Calculated properties

Formula; System; Method; Remark; Energy relative to the bulk rutile (P42/mnm) phase [meV per cation]; Energy of the crystal that it was cut from relative to the bulk rutile (P42/mnm) phase [meV per cation]
unsupported (100) nanosheet of 4 cation layers taken from the Pbcn polymorph of TiO2 (isostructural with α-PbO2); orientation given in the axes of a 4.5 × 5.5 × 4.9 Å cell, both faces clean; HSE06 on r2SCAN+rVV10 geometries; "not checked against measurements; these methods wrongly put other TiO2 phases below rutile"; 528.4; -6.7